weinschenkite (YPO4·2H2O): calculated and measured properties

Density: calculated: HSE06+D3 3.23 g/cm³; r²SCAN+rVV10 3.21 g/cm³ | expt.: 3.17 g/cm³ (weinschenkite, single crystal); 3.05 g/cm³ (weinschenkite, gypsum type, calculated from X-ray cell, pure artificial material)